r²SCAN+rVV10 run on alpha-cristobalite SiO₂ (101) surface carrying 4.9 × 10¹⁴ single silanols/cm², loss peak (mostly the O-H stretch of hydrogen-bonded OH bonded to Si) in the infrared difference spectrum (after less before, reacting groups only, field normal to the surface, 20 cm-1 line width) of the step O-HfCl3* + HCOOH → O-HfCl2(O2CH)* + HCl (earlier: HfCl4 binds at O-H and loses Cl as HCl), 1.6 nm² surface cell (remark: not checked against measurements; the product may have lower forms) finished: decrease in IR intensity per cell (single-line equivalent, matched by peak height) = 110 km/mol